First-principles data

We ran DFT-r2SCAN on Tl₂WCl₆ (space group Fm-3m, #225) (cell parameters taken from Cs₂WCl₆) and found that its electronic density of states near the Fermi level (within about 0.2 eV) is 1.293 states/eV per atom.
We ran DFT-PBE on TaVAsP (space group Imm2, #44) and found that its electronic density of states near the Fermi level (within about 0.2 eV) is 0.341 states/eV per atom and its mean Fermi speed is 2.599 10⁵ m/s.
We ran DFT-PBEsol on TaNbCN (space group Pm, #6) (+3% strain along the [100] axis, no transverse cell relaxation) and found that its electronic density of states near the Fermi level (within about 0.2 eV) is 0.600 states/eV per atom, its strain energy is 8.838 meV per atom and its tension-positive uniaxial stress is 7.329 GPa.
When W₃Ni (space group Pm-3m, #221) is calculated with DFT-r2SCAN, the electronic density of states near the Fermi level (within about 0.2 eV) is 0.751 states/eV per atom.